First-principles data

At the ωB97M-V/SMD//B3LYP-D4 with no outer waters level, aqueous-phase [Ru(C$_{3}$H$_{5}$O$_{3}$)(H$_{2}$O)$_{4}$]2+ (octahedral, doublet, ligand bound by 1 alcohol OH and 1 carboxyl O, protonated at coordinated alcohol O; ligand, in any protonation state: L-lactate) shows a ligand carboxyl O–Ru Wiberg bond order of 0.56, a Wiberg bond order from Ru to the ligand's alcohol OH of 0.35, a Ru–O$_{w}$ Wiberg bond index (min) of 0.33 and a greatest Ru–O$_{w}$ Wiberg index among the water ligands of 0.39.